First-principles data

harmonic transition-state theory on rev-vdW-DF2 gives the reaction C2H4* → 2 CH2* on Al-terminated γ-TiAl(110) (remark: this method missed its lab check on barriers) a log10 of the forward rate constant in s⁻¹ (200 °C) of 3.8, a log10 of the forward rate constant in s⁻¹ (300 °C) of 5.4, a log10 of the forward rate constant in s⁻¹ (400 °C) of 6.6, a log10 of the backward rate constant in s⁻¹ (300 °C, per site at unit coverages) of -5.1 and a log10 of the reaction probability per collision from the gas (300 °C) of -9.0. harmonic transition-state theory on optB88-vdW//rev-vdW-DF2 predicts that the Langmuir–Hinshelwood step cyclo[C(CHC)CCHCHCH](a) + O(a) → cyclo[C(CHC)CCCHCH](a) + OH(a) over Rh(211) (remark: the same calculation in rev-vdW-DF2 missed its lab check on barriers) has a log10 of the forward rate constant in s⁻¹ (200 °C, per site at unit coverages) of -2.8, a log10 of the forward rate constant in s⁻¹ (300 °C, per site at unit coverages) of 0.0, a log10 of the forward rate constant in s⁻¹ (400 °C, per site at unit coverages) of 1.9 and a log10 of the backward rate constant in s⁻¹ (300 °C, per site at unit coverages) of -0.2. harmonic transition-state theory on rev-vdW-DF2 predicts that the reaction Ti(CH3NCH2)* → Ti* + CH3NCH2* on Si-terminated C49-TiSi2(021) (axes a < c < b) (remark: this method missed its lab check on barriers; the surface itself rearranges) has a log10 of the forward rate constant in s⁻¹ (200 °C) of -0.5, a log10 of the forward rate constant in s⁻¹ (300 °C) of 1.7, a log10 of the forward rate constant in s⁻¹ (400 °C) of 3.2 and a log10 of the backward rate constant in s⁻¹ (300 °C, per site at unit coverages) of 6.2. harmonic transition-state theory on r2SCAN+rVV10//rev-vdW-DF2 predicts that CH2CCH(ads) → CHCCH(ads) + H(ads) on Si-terminated IrSi(011) (axes b < a < c) (remark: the same calculation in rev-vdW-DF2 missed its lab check on barriers) has a log10 of the forward rate constant in s⁻¹ (200 °C) of -0.8, a log10 of the forward rate constant in s⁻¹ (300 °C) of 1.7, a log10 of the forward rate constant in s⁻¹ (400 °C) of 3.4 and a log10 of the backward rate constant in s⁻¹ (300 °C, per site at unit coverages) of 3.8. harmonic transition-state theory on r2SCAN+rVV10//rev-vdW-DF2 gives the loss of one H atom from adsorbed CH3C(CH2)C(C)CH2 to the Ru(10-15) surface, leaving CH2C(C)C(CH2)CH2* and H* (remark: the same calculation in rev-vdW-DF2 missed its lab check on barriers) a log10 of the forward rate constant in s⁻¹ (200 °C) of 6.4, a log10 of the forward rate constant in s⁻¹ (300 °C) of 7.5, a log10 of the forward rate constant in s⁻¹ (400 °C) of 8.3 and a log10 of the backward rate constant in s⁻¹ (300 °C, per site at unit coverages) of 5.4. harmonic transition-state theory on r2SCAN+rVV10//rev-vdW-DF2 predicts that the splitting of an adsorbed C2H2 molecule into 2 CH adspecies on N/Ti-terminated TiN(100) (remark: the same calculation in rev-vdW-DF2 missed its lab check on barriers) has a log10 of the forward rate constant in s⁻¹ (200 °C) of -3.6, a log10 of the forward rate constant in s⁻¹ (300 °C) of -0.8, a log10 of the forward rate constant in s⁻¹ (400 °C) of 1.2, a log10 of the backward rate constant in s⁻¹ (300 °C, per site at unit coverages) of 7.4 and a log10 of the reaction probability per collision from the gas (300 °C) of -10.4. harmonic transition-state theory on r2SCAN+rVV10//rev-vdW-DF2 predicts that the reaction SiI2N(C(CH3)(NCH3))(CH3)* → Me-amd* + SiI2* on Si-terminated NiSi2(111) (Me-amd: N,N'-dimethylacetamidinate) (remark: the same calculation in rev-vdW-DF2 missed its lab check on barriers; a reactant or product has no intact minimum) has a log10 of the forward rate constant in s⁻¹ (200 °C) of 4.9, a log10 of the forward rate constant in s⁻¹ (300 °C) of 6.4 and a log10 of the forward rate constant in s⁻¹ (400 °C) of 7.3. harmonic transition-state theory on optB88-vdW//rev-vdW-DF2 gives the reaction Rh(CH3)(CO)2* + H* → Rh(CO)2* + CH4* on Al/Rh-terminated RhAl(110) (remark: the same calculation in rev-vdW-DF2 missed its lab check on barriers) a log10 of the forward rate constant in s⁻¹ (200 °C, per site at unit coverages) of 4.6, a log10 of the forward rate constant in s⁻¹ (300 °C, per site at unit coverages) of 6.2, a log10 of the forward rate constant in s⁻¹ (400 °C, per site at unit coverages) of 7.2 and a log10 of the backward rate constant in s⁻¹ (300 °C, per site at unit coverages) of -1.0. harmonic transition-state theory on r2SCAN+rVV10//rev-vdW-DF2 gives the reaction Mo(NH)(CO)2* → Mo(CO)2* + NH* on Mo/N-terminated β-Mo2N(001) (remark: the same calculation in rev-vdW-DF2 missed its lab check on barriers) a log10 of the forward rate constant in s⁻¹ (200 °C) of 5.0, a log10 of the forward rate constant in s⁻¹ (300 °C) of 6.5 and a log10 of the forward rate constant in s⁻¹ (400 °C) of 7.5. harmonic transition-state theory on optB88-vdW//rev-vdW-DF2 predicts that the reaction SiF2I2* → SiF2I* + I* on Co/Si-terminated CoSi(100) (remark: the same calculation in rev-vdW-DF2 missed its lab check on barriers) has a log10 of the forward rate constant in s⁻¹ (200 °C) of 11.7, a log10 of the forward rate constant in s⁻¹ (300 °C) of 11.8, a log10 of the forward rate constant in s⁻¹ (400 °C) of 12.0, a log10 of the backward rate constant in s⁻¹ (300 °C, per site at unit coverages) of -1.9 and a log10 of the reaction probability per collision from the gas (300 °C) of 0.0. harmonic transition-state theory on RPBE//rev-vdW-DF2 gives MoOCl4(ads) → MoCl4(ads) + O(ads) on Mo(110) at an O precoverage of 10.7 nm⁻² (surface cell area 1.12 nm²) (remark: the layer rearranges into a higher form than its reference, and a lower one may exist; a pose with a barely broken bond is lower; an adsorbed state may be short-lived; it may split as it lands; the layer has a lower arrangement that the search missed; the barrier may be far too high, as the path may not begin at the reactant's lowest pose; may be too fast, as any rise to the separated fragments isn't counted) a log10 of the forward rate constant in s⁻¹ (200 °C) of 0.8, a log10 of the forward rate constant in s⁻¹ (300 °C) of 2.8 and a log10 of the forward rate constant in s⁻¹ (400 °C) of 4.1. harmonic transition-state theory on optB88-vdW//rev-vdW-DF2 predicts that the reaction AlH(CH3)2* → AlH(CH3)* + CH3* on Al-terminated Al3Ti(110) (remark: the same calculation in rev-vdW-DF2 missed its lab check on barriers; no saddle was found on the path) has a log10 of the forward rate constant in s⁻¹ (200 °C) of 12.8, a log10 of the forward rate constant in s⁻¹ (300 °C) of 12.9, a log10 of the forward rate constant in s⁻¹ (400 °C) of 13.0, a log10 of the backward rate constant in s⁻¹ (300 °C, per site at unit coverages) of 11.8 and a log10 of the reaction probability per collision from the gas (300 °C) of 0.0.